## monoclinic Ag1 Ba2 Cs1 F2 Hg2 Se2 Te2 in Cm, (061) facet
r2SCAN+rVV10 results
remark: perhaps lowered by a distortion
surface energy: 0.47 J/m²

## cubic Pd3 Y4 in I-43d, (332) facet
r2SCAN results
surface energy: 1.15 J/m²